DFT results

Formula, Space group, Theory, Mixing energy relative to SiGe and SiSn in the C2/c structure [meV atom⁻¹]
ordered Si0.5Sn0.25Ge0.25, "Cc, #9", MS-PBEl, 12.03